Relaxed structures from a DFT study of a Ge vacancy near the interface of pseudomorphic Ge on Si(001)

They can include metastable forms and reference structures, such as a clean host or a free molecule. Learned potentials proposed many of the starting structures, and made any amorphous part.

A periodic cell (Ge119Si120, charge -2, net moment 2 μB), relaxed in HSE06:
239
Lattice="12.174 0 0 0 12.174 0 0 0 33.8162" pbc="T T T"
Ge 7.911 0.61 0.702
Ge 11.565 1.827 0.702
Ge 3.043 3.044 0.704
Ge 6.695 4.263 0.704
Ge 10.347 5.479 0.703
Ge 1.825 6.695 0.704
Ge 5.477 7.913 0.704
Ge 9.13 9.13 0.702
Ge 0.609 10.348 0.702
Ge 4.26 11.566 0.703
Ge 0.001 0.001 2.168
Ge 3.652 1.218 2.172
Ge 7.304 2.437 2.171
Ge 10.956 3.653 2.171
Ge 2.435 4.869 2.174
Ge 6.085 6.088 2.173
Ge 9.738 7.305 2.171
Ge 1.216 8.521 2.171
Ge 4.868 9.74 2.172
Ge 8.519 10.957 2.168
Ge 1.825 0.61 3.633
Ge 5.479 1.829 3.634
Ge 9.131 3.045 3.634
Ge 0.607 4.26 3.635
Ge 4.26 5.479 3.638
Ge 7.912 6.698 3.635
Ge 11.564 7.913 3.634
Ge 3.041 9.129 3.634
Ge 6.695 10.348 3.633
Ge 10.347 11.566 3.627
Ge 6.089 0.002 5.096
Ge 9.741 1.215 5.095
Ge 1.216 2.433 5.101
Ge 4.868 3.651 5.103
Ge 8.519 4.87 5.098
Ge 0.001 6.087 5.099
Ge 3.652 7.306 5.102
Ge 7.305 8.524 5.101
Ge 10.953 9.743 5.095
Ge 2.431 10.956 5.096
Ge 7.919 0.603 6.561
Ge 11.562 1.823 6.565
Ge 3.039 3.046 6.567
Ge 6.696 4.26 6.565
Ge 10.347 5.479 6.56
Ge 1.824 6.697 6.566
Ge 5.481 7.912 6.566
Ge 9.132 9.134 6.565
Ge 0.601 10.354 6.561
Ge 4.26 11.566 6.554
Ge 12.172 0.002 8.039
Ge 3.648 1.211 8.022
Ge 7.308 2.426 8.024
Ge 10.947 3.65 8.025
Ge 2.436 4.874 8.034
Ge 6.084 6.083 8.033
Ge 9.748 7.307 8.026
Ge 1.212 8.531 8.024
Ge 4.872 9.746 8.022
Ge 8.522 10.956 8.038
Ge 1.826 0.619 9.501
Ge 5.479 1.813 9.478
Ge 9.123 3.046 9.498
Ge 0.597 4.264 9.486
Ge 4.26 5.479 9.504
Ge 7.923 6.694 9.486
Ge 11.572 7.912 9.499
Ge 3.041 9.145 9.477
Ge 6.694 10.339 9.5
Ge 10.347 11.566 9.51
Ge 4.882 3.628 10.943
Ge 3.638 7.33 10.944
Ge 9.741 1.228 10.973
Ge 1.236 2.458 10.961
Ge 8.509 4.872 10.965
Ge 0.013 6.086 10.966
Ge 7.285 8.501 10.96
Ge 10.953 9.73 10.972
Ge 2.437 10.962 10.961
Ge 6.083 12.169 10.961
Ge 7.9 0.636 12.431
Ge 11.586 1.84 12.424
Ge 3.043 3.123 12.434
Ge 6.655 4.343 12.431
Ge 10.347 5.479 12.42
Ge 1.867 6.613 12.432
Ge 5.478 7.836 12.433
Ge 9.108 9.118 12.424
Ge 0.62 10.322 12.431
Ge 4.26 11.566 12.439
Ge 3.68 1.268 13.864
Ge 7.304 2.5 13.867
Ge 11.069 3.695 13.897
Ge 9.624 7.263 13.896
Ge 1.216 8.457 13.867
Ge 4.84 9.69 13.864
Ge 8.498 10.962 13.876
Ge 0.022 12.169 13.876
Ge 2.892 5.015 13.996
Ge 5.629 5.942 13.993
Ge 1.875 0.569 15.331
Ge 9.171 3.094 15.317
Ge 0.833 4.31 15.283
Ge 7.685 6.648 15.282
Ge 11.522 7.863 15.317
Ge 6.645 10.389 15.33
Ge 10.347 11.566 15.322
Ge 5.431 2.053 15.365
Ge 3.088 8.904 15.364
Ge 4.729 4.082 16.699
Ge 3.789 6.878 16.701
Ge 6.046 0.111 16.754
Ge 9.743 1.239 16.774
Ge 1.27 2.436 16.784
Ge 8.476 4.9 16.788
Ge 0.043 6.057 16.788
Ge 7.249 8.522 16.783
Ge 10.951 9.718 16.774
Ge 2.474 10.847 16.754
Si 7.9 0.629 18.17
Si 11.586 1.837 18.166
Si 3.098 3.081 18.178
Si 6.634 4.269 18.175
Si 10.346 5.479 18.16
Si 1.884 6.688 18.176
Si 5.422 7.877 18.178
Si 9.108 9.12 18.166
Si 0.62 10.329 18.17
Si 4.26 11.566 18.173
Si 3.652 1.228 19.519
Si 7.287 2.452 19.524
Si 10.949 3.654 19.526
Si 9.744 7.303 19.526
Si 1.233 8.506 19.525
Si 4.868 9.73 19.52
Si 8.511 10.96 19.513
Si 0.009 12.172 19.513
Si 2.414 4.86 19.553
Si 6.106 6.097 19.553
Si 1.828 0.613 20.882
Si 5.475 1.819 20.889
Si 9.121 3.044 20.882
Si 0.593 4.259 20.903
Si 4.26 5.479 20.888
Si 7.926 6.699 20.903
Si 11.572 7.914 20.882
Si 3.044 9.138 20.889
Si 6.692 10.345 20.882
Si 10.347 11.566 20.869
Si 9.738 1.216 22.237
Si 1.208 2.43 22.249
Si 4.867 3.651 22.245
Si 3.653 7.306 22.245
Si 7.311 8.528 22.25
Si 10.956 9.742 22.238
Si 2.433 10.961 22.246
Si 6.087 12.17 22.246
Si 8.527 4.868 22.252
Si 12.166 6.09 22.253
Si 7.914 0.607 23.602
Si 11.56 1.82 23.607
Si 3.04 3.042 23.602
Si 6.695 4.259 23.603
Si 10.347 5.479 23.614
Si 1.825 6.699 23.603
Si 5.479 7.915 23.603
Si 9.134 9.137 23.607
Si 0.606 10.35 23.601
Si 4.26 11.566 23.605
Si 3.651 1.218 24.963
Si 7.306 2.434 24.962
Si 10.957 3.65 24.966
Si 2.433 4.87 24.961
Si 6.087 6.088 24.961
Si 9.737 7.308 24.966
Si 1.214 8.523 24.961
Si 4.869 9.74 24.963
Si 8.523 10.96 24.967
Si 12.171 12.171 24.966
Si 1.825 0.608 26.322
Si 5.479 1.826 26.32
Si 9.13 3.043 26.323
Si 0.609 4.26 26.322
Si 4.26 5.479 26.319
Si 7.91 6.698 26.322
Si 11.564 7.914 26.323
Si 3.041 9.131 26.32
Si 6.695 10.349 26.322
Si 10.347 11.566 26.327
Si 6.086 0.001 27.681
Si 9.739 1.219 27.683
Si 1.218 2.434 27.681
Si 4.87 3.653 27.679
Si 8.521 4.871 27.68
Si -0.001 6.087 27.68
Si 3.65 7.305 27.679
Si 7.302 8.523 27.681
Si 10.955 9.739 27.683
Si 2.434 10.957 27.681
Si 7.912 0.609 29.04
Si 11.565 1.827 29.04
Si 3.044 3.044 29.038
Si 6.695 4.262 29.038
Si 10.347 5.479 29.039
Si 1.825 6.696 29.038
Si 5.476 7.914 29.038
Si 9.129 9.13 29.04
Si 0.608 10.348 29.04
Si 4.26 11.566 29.04
Si 0 0.001 30.399
Si 3.652 1.218 30.398
Si 7.303 2.436 30.398
Si 10.956 3.653 30.398
Si 2.434 4.87 30.397
Si 6.086 6.088 30.397
Si 9.738 7.304 30.399
Si 1.217 8.522 30.398
Si 4.868 9.739 30.398
Si 8.521 10.957 30.398
Si 1.826 0.61 31.758
Si 5.477 1.827 31.758
Si 9.129 3.044 31.758
Si 0.608 4.262 31.757
Si 4.26 5.479 31.758
Si 7.912 6.696 31.757
Si 11.565 7.913 31.758
Si 3.043 9.13 31.758
Si 6.695 10.348 31.758
Si 10.347 11.566 31.758
Si 6.086 0.001 33.112
Si 9.738 1.218 33.112
Si 1.217 2.436 33.112
Si 4.869 3.653 33.113
Si 8.521 4.87 33.112
Si -0.001 6.087 33.112
Si 3.651 7.304 33.113
Si 7.303 8.521 33.112
Si 10.956 9.739 33.112
Si 2.434 10.957 33.112

A periodic cell (Ge119Si120, charge -2), relaxed in HSE06:
239
Lattice="12.174 0 0 0 12.174 0 0 0 33.8162" pbc="T T T"
Ge 7.911 0.611 0.702
Ge 11.563 1.827 0.702
Ge 3.042 3.045 0.703
Ge 6.696 4.264 0.704
Ge 10.347 5.479 0.704
Ge 1.824 6.693 0.704
Ge 5.478 7.913 0.703
Ge 9.131 9.131 0.702
Ge 0.609 10.347 0.702
Ge 4.26 11.566 0.704
Ge 0 0 2.168
Ge 3.65 1.219 2.172
Ge 7.306 2.438 2.171
Ge 10.954 3.651 2.172
Ge 2.433 4.869 2.175
Ge 6.086 6.089 2.174
Ge 9.74 7.306 2.173
Ge 1.214 8.519 2.171
Ge 4.869 9.739 2.172
Ge 8.519 10.957 2.168
Ge 1.823 0.612 3.634
Ge 5.478 1.831 3.631
Ge 9.13 3.043 3.639
Ge 0.605 4.26 3.636
Ge 4.26 5.479 3.637
Ge 7.914 6.698 3.636
Ge 11.563 7.915 3.639
Ge 3.041 9.127 3.631
Ge 6.697 10.347 3.634
Ge 10.346 11.566 3.628
Ge 6.089 0.004 5.091
Ge 9.742 1.212 5.1
Ge 1.211 2.435 5.104
Ge 4.867 3.652 5.102
Ge 8.521 4.871 5.102
Ge 12.172 6.086 5.102
Ge 3.652 7.306 5.102
Ge 7.308 8.523 5.104
Ge 10.951 9.746 5.1
Ge 2.429 10.954 5.091
Ge 4.259 11.566 6.544
Ge 7.918 0.596 6.561
Ge 11.56 1.826 6.574
Ge 3.037 3.047 6.566
Ge 6.695 4.26 6.565
Ge 10.347 5.479 6.57
Ge 1.824 6.698 6.565
Ge 5.481 7.911 6.566
Ge 9.133 9.132 6.574
Ge 0.601 10.362 6.561
Ge 0.004 0.007 8.048
Ge 3.645 1.206 8.014
Ge 7.313 2.424 8.017
Ge 10.947 3.653 8.041
Ge 2.437 4.876 8.035
Ge 6.083 6.082 8.035
Ge 9.746 7.305 8.041
Ge 1.207 8.534 8.017
Ge 4.874 9.752 8.014
Ge 8.515 10.951 8.048
Ge 1.834 0.631 9.511
Ge 5.485 1.792 9.458
Ge 9.117 3.043 9.506
Ge 0.604 4.27 9.501
Ge 4.26 5.479 9.507
Ge 7.915 6.689 9.501
Ge 11.576 7.916 9.506
Ge 3.034 9.166 9.458
Ge 6.686 10.327 9.511
Ge 10.347 11.566 9.508
Ge 4.894 3.606 10.915
Ge 3.626 7.352 10.915
Ge 9.756 1.229 10.974
Ge 1.258 2.475 10.983
Ge 8.508 4.868 10.982
Ge 0.012 6.09 10.981
Ge 7.261 8.484 10.983
Ge 10.938 9.729 10.974
Ge 2.432 10.967 10.963
Ge 6.088 12.165 10.963
Ge 7.92 0.618 12.427
Ge 11.601 1.853 12.431
Ge 6.653 4.274 12.434
Ge 10.347 5.479 12.437
Ge 1.867 6.684 12.434
Ge 9.093 9.105 12.431
Ge 0.6 10.339 12.427
Ge 4.26 11.566 12.438
Ge 3.097 3.118 12.454
Ge 5.423 7.839 12.454
Ge 0.026 0.011 13.883
Ge 3.728 1.262 13.886
Ge 7.342 2.457 13.888
Ge 11.146 3.724 13.904
Ge 2.951 5.08 13.943
Ge 5.568 5.878 13.943
Ge 9.547 7.234 13.904
Ge 1.178 8.5 13.888
Ge 4.793 9.696 13.886
Ge 8.495 10.947 13.883
Ge 1.876 0.625 15.329
Ge 9.227 3.093 15.319
Ge 0.92 4.372 15.327
Ge 7.6 6.586 15.327
Ge 11.467 7.864 15.318
Ge 6.644 10.333 15.329
Ge 10.347 11.566 15.324
Ge 5.496 1.965 15.418
Ge 3.025 8.992 15.418
Ge 4.79 4.038 16.595
Ge 3.73 6.92 16.597
Ge 6.076 0.028 16.767
Ge 9.761 1.236 16.782
Ge 1.311 2.472 16.799
Ge 8.466 4.854 16.805
Ge 0.054 6.103 16.805
Ge 7.209 8.485 16.799
Ge 10.933 9.722 16.782
Ge 2.445 10.929 16.766
Si 7.914 0.611 18.176
Si 11.605 1.853 18.163
Si 3.172 3.096 18.153
Si 6.611 4.212 18.172
Si 10.347 5.479 18.151
Si 1.908 6.745 18.172
Si 5.348 7.862 18.153
Si 9.089 9.104 18.163
Si 0.607 10.346 18.176
Si 4.26 11.566 18.188
Si 0.008 0.011 19.519
Si 3.663 1.241 19.519
Si 7.297 2.433 19.535
Si 10.953 3.66 19.524
Si 2.437 4.877 19.514
Si 6.084 6.08 19.515
Si 9.741 7.298 19.524
Si 1.223 8.524 19.535
Si 4.857 9.716 19.519
Si 8.513 10.946 19.519
Si 1.838 0.617 20.878
Si 5.481 1.814 20.898
Si 9.129 3.038 20.884
Si 0.615 4.267 20.877
Si 4.26 5.479 20.881
Si 7.905 6.69 20.877
Si 11.566 7.919 20.884
Si 3.039 9.143 20.898
Si 6.682 10.34 20.878
Si 10.347 11.566 20.873
Si 9.74 1.214 22.242
Si 1.213 2.437 22.238
Si 4.869 3.653 22.242
Si 8.521 4.869 22.24
Si -0.001 6.089 22.239
Si 3.652 7.305 22.242
Si 7.307 8.52 22.238
Si 10.954 9.743 22.242
Si 2.433 10.967 22.25
Si 6.087 12.164 22.25
Si 7.914 0.606 23.603
Si 11.567 1.822 23.601
Si 3.042 3.043 23.599
Si 6.695 4.26 23.6
Si 10.347 5.479 23.598
Si 1.825 6.697 23.6
Si 5.479 7.914 23.599
Si 9.127 9.136 23.601
Si 0.607 10.351 23.603
Si 4.26 11.566 23.61
Si -0.001 0 24.965
Si 3.651 1.22 24.963
Si 7.305 2.435 24.96
Si 10.956 3.651 24.957
Si 2.433 4.87 24.959
Si 6.087 6.088 24.959
Si 9.739 7.306 24.957
Si 1.215 8.522 24.96
Si 4.869 9.737 24.963
Si 8.521 10.958 24.965
Si 1.826 0.608 26.322
Si 5.478 1.828 26.32
Si 9.131 3.044 26.319
Si 0.608 4.26 26.318
Si 4.26 5.479 26.317
Si 7.913 6.697 26.318
Si 11.564 7.913 26.319
Si 3.042 9.129 26.32
Si 6.694 10.349 26.322
Si 10.347 11.566 26.323
Si 6.085 0.002 27.68
Si 9.738 1.219 27.68
Si 1.216 2.435 27.679
Si 4.87 3.654 27.678
Si 8.521 4.871 27.677
Si 12.173 6.086 27.677
Si 3.651 7.304 27.678
Si 7.304 8.522 27.679
Si 10.956 9.739 27.68
Si 2.435 10.956 27.68
Si 7.912 0.61 29.038
Si 11.565 1.827 29.038
Si 3.043 3.044 29.037
Si 6.695 4.262 29.037
Si 10.347 5.479 29.037
Si 1.825 6.695 29.037
Si 5.477 7.913 29.037
Si 9.13 9.131 29.038
Si 0.608 10.347 29.038
Si 4.26 11.566 29.04
Si -0.001 0 30.397
Si 3.651 1.218 30.398
Si 7.303 2.436 30.397
Si 10.955 3.653 30.397
Si 2.434 4.87 30.397
Si 6.086 6.088 30.397
Si 9.739 7.305 30.397
Si 1.217 8.521 30.397
Si 4.869 9.739 30.398
Si 8.521 10.957 30.397
Si 1.825 0.609 31.758
Si 5.477 1.828 31.757
Si 9.129 3.045 31.757
Si 0.608 4.261 31.756
Si 4.26 5.479 31.757
Si 7.913 6.697 31.756
Si 11.565 7.913 31.757
Si 3.043 9.13 31.757
Si 6.695 10.348 31.758
Si 10.347 11.566 31.757
Si 6.085 0.001 33.112
Si 9.738 1.218 33.111
Si 1.216 2.436 33.112
Si 4.869 3.654 33.113
Si 8.521 4.872 33.112
Si -0.001 6.086 33.112
Si 3.651 7.304 33.113
Si 7.304 8.522 33.112
Si 10.956 9.739 33.111
Si 2.435 10.956 33.112

A periodic cell (Ge119Si120, charge -3, net moment 1 μB), relaxed in HSE06:
239
Lattice="12.174 0 0 0 12.174 0 0 0 33.8162" pbc="T T T"
Ge 7.91 0.612 0.702
Ge 11.563 1.828 0.701
Ge 3.042 3.045 0.703
Ge 6.695 4.265 0.703
Ge 10.346 5.48 0.704
Ge 1.824 6.694 0.702
Ge 5.477 7.914 0.703
Ge 9.13 9.131 0.701
Ge 0.608 10.348 0.702
Ge 4.26 11.566 0.702
Ge -0.001 0.001 2.169
Ge 3.65 1.219 2.172
Ge 7.305 2.439 2.172
Ge 10.954 3.652 2.173
Ge 2.432 4.87 2.175
Ge 6.086 6.089 2.175
Ge 9.739 7.307 2.174
Ge 1.214 8.52 2.171
Ge 4.868 9.74 2.172
Ge 8.519 10.958 2.169
Ge 1.823 0.612 3.634
Ge 5.478 1.832 3.632
Ge 9.129 3.044 3.639
Ge 0.605 4.261 3.637
Ge 4.259 5.48 3.637
Ge 7.914 6.699 3.637
Ge 11.563 7.916 3.639
Ge 3.04 9.128 3.632
Ge 6.695 10.348 3.634
Ge 10.346 11.567 3.629
Ge 6.089 0.005 5.092
Ge 9.742 1.213 5.1
Ge 1.212 2.435 5.103
Ge 4.866 3.653 5.102
Ge 8.521 4.872 5.103
Ge 12.172 6.087 5.103
Ge 3.652 7.306 5.102
Ge 7.307 8.524 5.104
Ge 10.951 9.746 5.1
Ge 2.429 10.954 5.091
Ge 4.259 11.566 6.544
Ge 7.918 0.597 6.562
Ge 11.562 1.826 6.573
Ge 3.038 3.048 6.567
Ge 6.695 4.261 6.565
Ge 10.347 5.479 6.571
Ge 1.824 6.698 6.565
Ge 5.482 7.911 6.567
Ge 9.132 9.133 6.573
Ge 0.601 10.362 6.562
Ge 0.004 0.008 8.048
Ge 3.645 1.207 8.014
Ge 7.313 2.425 8.017
Ge 10.95 3.652 8.04
Ge 2.436 4.876 8.036
Ge 6.083 6.082 8.036
Ge 9.745 7.306 8.04
Ge 1.207 8.534 8.017
Ge 4.874 9.752 8.014
Ge 8.516 10.951 8.047
Ge 1.834 0.632 9.512
Ge 5.486 1.793 9.459
Ge 9.12 3.042 9.504
Ge 0.604 4.27 9.502
Ge 4.26 5.479 9.508
Ge 7.916 6.689 9.502
Ge 11.575 7.916 9.505
Ge 3.034 9.165 9.459
Ge 6.686 10.328 9.51
Ge 10.347 11.566 9.509
Ge 4.894 3.607 10.917
Ge 3.626 7.351 10.917
Ge 9.755 1.229 10.974
Ge 1.259 2.475 10.985
Ge 8.511 4.866 10.979
Ge 0.012 6.092 10.981
Ge 7.262 8.485 10.983
Ge 10.939 9.729 10.974
Ge 2.432 10.966 10.963
Ge 6.087 12.166 10.963
Ge 7.919 0.619 12.428
Ge 11.601 1.852 12.431
Ge 6.656 4.277 12.433
Ge 10.348 5.479 12.437
Ge 1.868 6.678 12.437
Ge 9.094 9.106 12.431
Ge 0.601 10.338 12.428
Ge 4.26 11.566 12.438
Ge 3.097 3.121 12.456
Ge 5.425 7.841 12.453
Ge 0.025 0.01 13.883
Ge 3.727 1.262 13.886
Ge 7.34 2.458 13.887
Ge 11.146 3.723 13.904
Ge 5.573 5.88 13.941
Ge 9.549 7.235 13.904
Ge 1.18 8.498 13.887
Ge 4.793 9.696 13.886
Ge 8.495 10.947 13.883
Ge 2.956 5.08 13.951
Ge 1.875 0.626 15.329
Ge 9.225 3.092 15.318
Ge 0.918 4.371 15.328
Ge 7.603 6.587 15.326
Ge 11.47 7.864 15.318
Ge 6.645 10.332 15.329
Ge 10.347 11.565 15.324
Ge 5.495 1.962 15.419
Ge 3.025 8.995 15.419
Ge 4.786 4.035 16.594
Ge 3.731 6.922 16.595
Ge 6.077 0.027 16.767
Ge 9.76 1.235 16.782
Ge 1.31 2.472 16.8
Ge 8.466 4.854 16.805
Ge 0.051 6.102 16.806
Ge 7.211 8.484 16.799
Ge 10.934 9.721 16.782
Ge 2.444 10.93 16.766
Si 7.913 0.611 18.177
Si 11.604 1.852 18.163
Si 3.172 3.093 18.154
Si 6.61 4.212 18.169
Si 10.346 5.479 18.153
Si 1.909 6.743 18.17
Si 5.348 7.863 18.153
Si 9.091 9.104 18.164
Si 0.607 10.345 18.176
Si 4.26 11.565 18.188
Si 0.008 0.01 19.519
Si 3.663 1.239 19.52
Si 7.296 2.434 19.534
Si 10.953 3.659 19.524
Si 2.437 4.876 19.514
Si 6.083 6.08 19.513
Si 9.741 7.297 19.525
Si 1.224 8.522 19.534
Si 4.858 9.716 19.519
Si 8.513 10.946 19.519
Si 1.838 0.615 20.878
Si 5.482 1.814 20.899
Si 9.128 3.038 20.883
Si 0.615 4.267 20.876
Si 4.261 5.478 20.881
Si 7.905 6.69 20.877
Si 11.567 7.918 20.883
Si 3.039 9.142 20.898
Si 6.683 10.34 20.878
Si 10.348 11.565 20.873
Si 9.74 1.214 22.241
Si 1.214 2.437 22.238
Si 4.869 3.652 22.242
Si 8.521 4.868 22.239
Si -0.001 6.088 22.24
Si 3.652 7.304 22.242
Si 7.307 8.519 22.238
Si 10.954 9.742 22.241
Si 2.433 10.966 22.25
Si 6.088 12.164 22.251
Si 7.914 0.606 23.603
Si 11.567 1.821 23.601
Si 3.042 3.043 23.599
Si 6.695 4.26 23.6
Si 10.347 5.478 23.598
Si 1.826 6.697 23.6
Si 5.479 7.914 23.599
Si 9.128 9.135 23.601
Si 0.607 10.35 23.603
Si 4.261 11.565 23.609
Si -0.001 -0.001 24.965
Si 3.651 1.219 24.963
Si 7.305 2.435 24.96
Si 10.956 3.651 24.957
Si 2.433 4.869 24.958
Si 6.087 6.087 24.958
Si 9.739 7.305 24.957
Si 1.215 8.521 24.959
Si 4.869 9.737 24.963
Si 8.521 10.957 24.964
Si 1.826 0.608 26.322
Si 5.479 1.828 26.32
Si 9.131 3.044 26.319
Si 0.608 4.26 26.318
Si 4.26 5.478 26.318
Si 7.913 6.697 26.318
Si 11.564 7.913 26.319
Si 3.042 9.129 26.32
Si 6.694 10.349 26.322
Si 10.347 11.565 26.323
Si 6.085 0.001 27.68
Si 9.738 1.218 27.68
Si 1.216 2.435 27.679
Si 4.869 3.654 27.678
Si 8.522 4.87 27.677
Si 12.172 6.086 27.677
Si 3.651 7.303 27.678
Si 7.304 8.522 27.679
Si 10.956 9.738 27.68
Si 2.435 10.955 27.68
Si 7.912 0.61 29.038
Si 11.564 1.827 29.038
Si 3.043 3.044 29.037
Si 6.695 4.263 29.036
Si 10.347 5.479 29.037
Si 1.825 6.695 29.036
Si 5.477 7.913 29.037
Si 9.13 9.131 29.038
Si 0.608 10.347 29.038
Si 4.26 11.566 29.039
Si 12.173 0 30.397
Si 3.65 1.218 30.398
Si 7.303 2.437 30.398
Si 10.955 3.653 30.397
Si 2.433 4.87 30.397
Si 6.086 6.088 30.397
Si 9.738 7.305 30.397
Si 1.216 8.521 30.397
Si 4.869 9.739 30.398
Si 8.52 10.957 30.397
Si 1.825 0.61 31.758
Si 5.476 1.828 31.758
Si 9.129 3.045 31.758
Si 0.607 4.261 31.757
Si 4.26 5.479 31.758
Si 7.912 6.697 31.757
Si 11.564 7.913 31.758
Si 3.043 9.13 31.758
Si 6.695 10.349 31.758
Si 10.346 11.566 31.757
Si 6.085 0.002 33.111
Si 9.737 1.218 33.11
Si 1.216 2.436 33.111
Si 4.868 3.654 33.112
Si 8.521 4.872 33.112
Si 12.172 6.086 33.111
Si 3.651 7.304 33.112
Si 7.303 8.522 33.111
Si 10.956 9.74 33.111
Si 2.434 10.956 33.111
